Computed values

1. the aqueous cleavage of the Si-N bond of Si(OPO(OH)2)(OH)2-NHSiH3 (a cluster model of nitride in phosphoric acid) by F⁻, 3 further explicit waters, etchant at 1 mol/L, associative path: LC-ωPBE-D3(BJ)/SMD//B3LYP-D4 (remark: this method missed its lab check; ωB97M-V's Si-N barriers are far below those from measured etch rates) Gibbs free energy barrier at 25 °C (largest rise from the reactants or any preceding minimum) 33.0 kJ/mol, log10(k_Eyring/s⁻¹) per bond at 25 °C with 1 mol/L etchant 7.0
2. gaseous PEt, name: ethylphosphorus: ωB97M-V without VV10//ωB97X-D3(BJ) (remark: not checked against measurements) isotropic static electronic polarizability 8.02 Å3
3. single gas-phase pair of neutral As and Pd atoms, pair potential normalized to the Coulomb repulsion of the bare nuclei, lowest electronic state obtained: scalar-relativistic r²SCAN (remark: not checked against measurements) Coulomb screening factor for atoms 2.2 Å apart -0.000233
4. reaction RuCp2* → Ru(cyclo[CCHCHCHCH])(Cp)* + H* on Al-terminated RuAl(100) precovered with 5.0 C2H5 per nm², lateral cell area: 1.61 nm²: harmonic transition-state theory on rev-vdW-DF2 (remark: this method missed its lab check on clean surfaces' barriers; may be too fast, as any rise to the separated fragments isn't counted) log10(k1/s⁻¹), forward step, T = 200 °C -8.3, log10(k1/s⁻¹), forward step, T = 300 °C -4.8, log10(k1/s⁻¹), forward step, T = 400 °C -2.3, base-10 logarithm of the reaction probability per incident gas molecule at 300 °C, if not blocked by the layer -17.3
5. the gas-phase reaction Mg(acac)2(NH2Me) → Mg(acac)2 + MeNH2, acac: acetylacetonato: a collision-limit estimate on r²SCAN-D4//PBE0-D3(BJ) (remark: not checked against measurements) upper-limit estimate of log10(k∞ / s⁻¹) at T = 200 °C 10.5, upper-limit estimate of log10(k∞ / s⁻¹) at T = 300 °C 11.7, upper-limit estimate of log10(k∞ / s⁻¹) at T = 400 °C 12.6
6. In-Ga-Zn oxide (amorphous, 1:1:4 metal atomic ratio), O atom (bonded to 1 In, 1 Ga and 1 Zn; 3.78 Å from the defect) at interstitial H (charge -1; as a hydroxyl; nearest metals Zn at 2.4 Å, Zn at 2.4 Å, Ga at 3.1 Å, In at 3.4 Å and Ga at 3.4 Å): DFT-r2SCAN (remark: not checked against measurements; a learned potential made the glass; metals trap two of the electrons, and in HSE06 such forms are almost never as stable as charge +1; without the cell's charged background, about 0.2 eV higher per unit of positive charge; with the core hole its sign may differ) O 1s binding energy shift in the initial-state approximation, relative to the O mean in the pristine film -0.39 eV, O 1s binding energy shift in the initial-state approximation, relative to the same atom without the defect -0.03 eV
7. the aqueous cleavage of the Y-O bond of YCl2(H2O)-OY(OH)2(H2O) (a cluster model of Y2O3) by OH⁻, 3 further explicit waters, etchant at 1 mol/L, hydrolysis: PBE0-D3(BJ)/SMD//B3LYP-D4 (remark: this method missed its lab check; rough, as its top isn't a saddle; the metal has fewer neighbors than in many solids, so may react far more easily than its film; the metal may hold too few waters; ωB97M-V's barriers on metals are below measured ones; forms with a further bridge, which can be much lower, were left out) Gibbs free energy barrier at 25 °C (largest rise from the reactants or any preceding minimum) 41.8 kJ/mol, log10(k_Eyring/s⁻¹) per bond at 25 °C with 1 mol/L etchant 5.5
8. HF-mediated Si–O bond hydrolysis in Si(OH)2F–OSiH3 (SiO2 cluster model) in water, plus 3 explicit H2O, etchant conc. 1 M, proceeding associatively: r²SCAN-D4/SMD//B3LYP-D4 (remark: this method missed its lab check) Gibbs free energy of the reactant complex relative to the separated reactants at 25 °C 11.0 kJ/mol, Gibbs energy of activation for TS1 measured from the separated reactants (Si-O formation and H transfer, 25 °C) 58.1 kJ/mol, Gibbs free energy of the first intermediate (adduct) relative to the separated reactants at 25 °C 48.6 kJ/mol, ΔG(IM2) relative to isolated reactants (adduct, T = 25 °C) 51.5 kJ/mol, Gibbs energy ΔG of the Si–O bond-breaking transition state TS3 at 25 °C referenced to infinitely separated reactants 55.0 kJ/mol, relative Gibbs energy of the post-reaction complex (25 °C, separated reactants as zero) 22.1 kJ/mol
9. clean Si(001)-2×1, with one P atom in the nearest like top site that isn't bonded to the site, reaction PH3(g) → PH2* + H* (dissociative adsorption) at the two atoms of one dimer (bare Si and bare Si), 2.36 nm² cell: r²SCAN+rVV10 ZPE correction to the transition state energy, referenced to the separated reactants 0.00 eV, difference in zero-point energy between the product and the separated reactants (product minus reactants) 0.06 eV
10. bare 4H-SiC(11-20), recoil ejection of C from the surface, kick along the outward normal to the C atom, which has 3 C-Si bonds to the surface and is outermost, 1.07 nm² cell at 0 K, one trajectory after a recoil of 10.97 eV: r²SCAN molecular dynamics maximum force opposing ejection of the C atom 5.55 eV/Å, vertical distance risen by C at the point of strongest force 1.25 angstrom, angle between the flight direction and the surface normal as the C comes clear 51 deg, kinetic energy of C parallel to the surface at the moment of escape 0.57 eV, slab KE as C clears the surface 1.10 eV, maximum atomic displacement in the slab as the C atom clears the surface 0.45 angstrom
11. H–Si(100)(2×1) with one Si–H bond per dimer atom, C atom (in C7H10Ru; bonded to 3 C and Ru) of the adsorbed product of the step Si-H* + Ru(EtCp)(dmpd) → Si-Ru(EtCp)* + Hdmpd (dmpd = 2,4-dimethylpentadienyl), 0.85 nm⁻² coverage: HSE06 ΔSCF on r²SCAN+rVV10 geometries (remark: its lab check passed, but had no case like this; the product may have lower forms; less sure, as electrons probably drifted into a level that the hole pulls down) C 1s core-electron binding energy (CEBE) from the adsorbate-free substrate's vacuum level on a scale anchored to one measured line 289.91 eV
12. Au in Fm-3m, Mn migration by the vacancy mechanism, path: the lowest for long-range travel, on Au's site, paired with a vacancy of Au: DFT-PBEsol (remark: a rival form or path lies close; this method missed its lab check) lowest principal value of the elastic dipole difference, saddle point minus orientation-averaged ground state (positive = expansive) 1.6 eV, intermediate principal value of the saddle-point elastic dipole tensor relative to the orientation-averaged ground state (positive = expansive) 2.2 eV, highest principal value of the activation elastic dipole tensor (saddle point minus orientation-averaged ground state, positive for expansion) 6.8 eV
13. RhAl in Pm-3m, no. 221, freestanding 1.04 nm (100) film, thickness 7 atomic layers, two Al-terminated surfaces, T = 300 K, I ∥ [010]: RPBE on rescaled r²SCAN geometries (remark: not checked against measurements; the relaxation wasn't fully converged; functionals differ widely on its moments) ballistic electrical conductance per unit transverse length 10.8 G₀/nm, G_ballistic/A 0.789 ×10¹⁵ S/m², ballistic G/A as a fraction of the bulk value 1.65, relative conductivity σ/σ_bulk (constant-τ approximation, same τ for both) 1.06, ratio of majority-spin to total ballistic conductance 64 %
14. In-Ga-Zn oxide (amorphous, 10:1:1 metal atomic ratio), O atom (bonded to 4 In; 2.61 Å from the defect) at an O vacancy holding two H (charge 0; as two H on metals; the missing O was bonded to 3 In and 1 Zn; nearest metals In at 2.1 Å, In at 2.2 Å, Zn at 2.3 Å, In at 3.1 Å and In at 3.2 Å): LAK on r²SCAN geometries (remark: such values missed their lab check; a learned potential made the glass) ¹⁷O quadrupole coupling constant (C_Q) -2.73 MHz
15. bare copper(111), full inhibitor layer of methanethiol (bound by MeSH → CH3S* + ½ H2), grafting density 6.1 molecules/nm², 1.48 nm² simulation cell: RPBE//r²SCAN+rVV10 (remark: r2SCAN+rVV10 missed its lab check on layers' densities and losses) mean reaction energy per molecule -0.17 eV, reaction energy of putting back the most weakly held molecule 0.05 eV
16. the gas-phase reaction Hf(NMe2)3(OiPr) → Hf(NMe2)3(OH) + propene: ωB97M-V//PBE0-D3(BJ) (remark: not checked against measurements) Δ‡H at 298 K (one step) 270.1 kJ/mol, one-step activation free energy at 298 K and 1 bar 269 kJ/mol, one-step activation free energy at 500 K and 1 bar 269 kJ/mol, one-step activation free energy at 700 K and 1 bar 267 kJ/mol
17. wurtzite AlN in P63mc, Ge on Al's site next to a vacancy of N, charge +2, atom: Ge with 3 N at 1.92 to 1.93 Å, part of the defect: PBEsol ΔSCF on r²SCAN geometries (remark: such values missed their lab check) Ge 2p BE shift referenced to the germanium-on-aluminum defect with charge +1 -0.18 eV
18. tetragonal SnO2 (P42/mnm) doped with 5.7×10²⁰ cm⁻³ Ta (2.08% of the Sn sites), neutral dopants on a regular lattice, r2SCAN cell of the dopant-free crystal, SOC off: DFT-r2SCAN (remark: not checked against measurements) band velocity renormalization v/v_undoped at the Fermi surface (corrected for Brillouin-zone folding) 0.98, spectral weight of the unfolded band at the Fermi surface 98 %, tantalum admixture in the band at the Fermi energy 0.3 %, site-projected band weight at the Fermi surface (replaced atom, before doping) 1.1 %
19. LaF3 surface with (0001) orientation, reaction La(PMe3)* + 3 F* → La vacancy + LaF3(PMe3)(g) at a top La atom (originally bonded to 9 F), A = 1.33 nm² per surface cell: ωB97M-V//r²SCAN+rVV10 (remark: not checked against measurements) energy required for desorption of the etch product 6.55 eV
20. amorphous Al2O3 with 7.2 OH/nm², reaction O-H* + GaMe3 → O-GaMe2* + CH4 (GaMe3 = trimethylgallium) at a full inhibitor layer of aniline (bound by aniline + OH* → C6H6N* + H2O; 4.5 per nm²), less one molecule per cell,, A = 1.11 nm², P = 10 Pa: transition-state theory on optB88-vdW//r²SCAN+rVV10 (remark: not checked against measurements; a higher saddle may lie on the way; one patch of a glass that a learned potential made; the slab has a lower form; with estimated vibrations) activation energy of the reaction from the adsorbed state, from the local Arrhenius slope at 250 °C 1.25 eV, decadic logarithm of the rate coefficient in s⁻¹ for reaction out of the adsorbed state at 250 °C -3.5, lg(k_rev/s⁻¹), T = 250 °C -4.6, log10 of the reactive uptake coefficient at 250 °C -10.8
21. SiH3CH3 adsorbed on Si-terminated CoSi2(111): detailed balance with unit sticking on rev-vdW-DF2 (remark: this method missed its lab check on binding energies) desorption rate constant at 200 °C, log10(k/s⁻¹) 12.2, desorption rate constant at 300 °C, log10(k/s⁻¹) 12.5, desorption rate constant at 400 °C, log10(k/s⁻¹) 12.7
22. gas-phase dissociative ionization e⁻ + Fe(CO)4(NCMe) → Fe(CO)4 + MeCN⁺ + 2 e⁻, NCMe: acetonitrile: B2GP-PLYP-D3(BJ)//ωB97X-D3(BJ) (remark: not checked against measurements; the double hybrid and the other functionals disagree; a ground state's spin is unsure; spin-contaminated) 0 K thermochemical limit for the reaction 14.47 eV
23. GaP, zinc on the gallium site (Zn_Ga), defect charge -1, concentration 1e20 cm⁻³, carrier-phonon scattering not included: r²SCAN + T-matrix and Boltzmann transport (remark: this method missed its lab check on dopants that give free carriers; the defect's scattering is probably a little low) lattice thermal conductivity at 300 K with a boundary scattering length of 20 nm 7.70 W m⁻¹ K⁻¹, lattice thermal conductivity at 300 K with a boundary scattering length of 100 nm 20.6 W m⁻¹ K⁻¹, lattice thermal conductivity at 300 K with a boundary scattering length of 1000 nm 52.4 W m⁻¹ K⁻¹
24. rutile TiO2 in P4_2/mnm, no. 136, yttrium on the titanium site (Y_Ti), in the q = -1 charge state: DFT-r2SCAN q_Bader(O) averaged over 2 atoms 2.1 Å from the defect center -1.19 e, q_Bader(O) averaged over 4 atoms 2.2 Å from the defect center -1.19 e, q_Bader(Ti) averaged over 2 atoms 3.0 Å from the defect center 2.32 e, q_Bader(O) averaged over 4 atoms 3.4 Å from the defect center -1.19 e, q_Bader(Ti) averaged over 3 atoms 3.6 Å from the defect center 2.33 e